Computed values

Nb3Au [Pm-3n], Li substituting for Nb, 1 in 24 by DFT-PBEsol => energy of substitution 0.58 eV
Mg3Zn3S4Te2 [P3m1], Se substituting for S (site 2 of 4), 1 in 12 by PET-OMat-S (machine-learned potential) => energy of substitution 0.07 eV
monoclinic Ag2 Sn1 Te3 [Cc], Se<sub>Te</sub> defect (site 3 of 3), 1 in 18 by r2SCAN+SOC (remark: doubtful: it includes the strain energy of another functional's geometry) => energy of substitution -0.20 eV
4H(a)-TaSe<sub>2</sub>, Br<sub>Se</sub> defect (site 1 of 4), 1 in 24 by optB88-vdW (remark: doubtful: it includes the strain energy of another functional's geometry) => energy of substitution -0.50 eV
A15 Cr<sub>3</sub>Si, Ir<sub>Cr</sub> defect, 1 in 24 by DFT-PBEsol => energy of substitution 0.65 eV
trigonal Pt1 S6 Se2 Sn3 [P3m1], P<sub>Se</sub> defect (next to 3 Pt), 1 in 6 by DFT (LDA) (remark: doubtful: it includes the strain energy of another functional's geometry) => energy of substitution 0.64 eV
tetragonal Ag2 Ge1 Se4 Zn1 [I-4], As<sub>Se</sub> defect, 1 in 16 by AM05 (remark: doubtful: it includes the strain energy of another functional's geometry) => energy of substitution 1.33 eV
rhombohedral Ga3 Mg1 Ni4 [R-3m], Al<sub>Ga</sub> defect (8-fold site), 1 in 12 by SevenNet-l3i5 (machine-learned potential) => energy of substitution -0.57 eV
BaLaAuTe3 [Cmcm], Mg substituting for Au, 1 in 6 by MACE-MPA-0 (machine-learned potential) => energy of substitution -0.70 eV
tetragonal Cu3 Zn1 [I4/mmm], Ag<sub>Cu</sub> defect (site 2 of 2), 1 in 24 by DFT-HSE06 => energy of substitution 0.31 eV
trigonal Ag2 Cu1 [P3m1], Au<sub>Ag</sub> defect (site 6 of 6), 1 in 24 by DFT-r2SCAN => energy of substitution -0.31 eV
rock-salt HfN [Fm-3m], Lu<sub>Hf</sub> defect, 1 in 27 by optPBE-vdW (remark: doubtful) => energy of substitution -0.24 eV